With HSE06 hybrid DFT, we obtain for the P(Si)–N(C) complex in 3C-SiC (remark: shallow levels aren't counted) a most positive stable net charge of 2 e and a lower limit of the stable charge-state range of 0 e.
Calculations on the Nb(Hf)–Ca(Hf) complex in monoclinic HfO2 with HSE06 hybrid DFT (remark: the host may rearrange around Ca_Hf–Nb_Hf(+1); shallow levels aren't counted) yield a most positive stable net charge of 1 e.
Calculations on Ca on In's site in bixbyite In2O3 [Ia-3] with HSE06 hybrid DFT (remark: the host may rearrange around Ca_In(+1); shallow levels aren't counted) yield a most positive stable net charge of 1 e.
Calculations on the V(Mo)–P(S) complex in 2H-MoS2 [P63/mmc, hexagonal] with HSE06 hybrid DFT (remark: P_S–v_Mo(0) can rearrange into a lower defect; P_S–v_Mo can rearrange into a lower defect; shallow levels aren't counted) yield a most positive stable net charge of 0 e.